First-principles data

Ag2 Cu1 Pd1 in F4̄3m, cubic was studied in DFT (r2SCAN), where its imaginary dielectric function ε2 (interband only) at 0.5 eV equals 53, its imaginary dielectric function ε2 (interband only) at 0.75 eV equals 14, its imaginary dielectric function ε2 (interband only) at 1 eV equals 6.8, its imaginary dielectric function ε2 (interband only) at 1.25 eV equals 7.7, its imaginary dielectric function ε2 (interband only) at 1.5 eV equals 11 and its imaginary dielectric function ε2 (interband only) at 2 eV equals 11.